{"formula": "AuCuSn8", "sg": "C222", "case": "+0.5% biaxial strain in the (001) plane", "xc": "SevenNet-l3i5 (machine-learned potential)", "E_strained − E_unstrained [meV atom⁻¹]": 0.229, "average in-plane stress (σxx + σyy)/2 (tensile > 0) [GPa]": 0.287}
{"formula": "rhombohedral CoNiSi4", "sg": "R-3m", "case": "uniaxial [0001] strain of -1.6%", "xc": "PET-MAD-S 1.6 (machine-learned potential)", "E_strained − E_unstrained [meV atom⁻¹]": 2.781, "applied uniaxial stress (σ > 0 for tension) [GPa]": -4.419}
{"formula": "rhombohedral MnPbO3", "sg": "R3c", "xc": "PBE", "remark": "not the ground state", "net magnetization [μB/atom]": 0.60}
{"formula": "antiperovskite Sr3PbO", "sg": "Pm-3m", "xc": "PBE", "remark": "doubtful", "G_VRH [GPa]": 32.27, "Hill-averaged Young's modulus [GPa]": 76.01, "elastic stiffness constant C11 [GPa]": 74.40, "elastic stiffness constant C12 [GPa]": 21.77, "elastic stiffness constant C44 [GPa]": 36.98, "Hill-averaged Poisson ratio": 0.178}